Computed values

CoB(001)/Cu2HgSiTe4(001) / r2SCAN+rVV10 / minimum interfacial distance 1.98 Å / interfacial dipole shift 0.38 eV